SnPt<sub>3</sub>Ti<sub>3</sub>Si<sub>2</sub> (Imm2, No. 44)
functional: r²SCAN
lowest optical phonon at the zone centre (negative if imaginary): 101.3 cm⁻¹
mean lattice thermal conductivity at 300 K: 17.00 W/(m K)
mean lattice thermal conductivity at 300 K with a single isotope of each element: 17.35 W/(m K)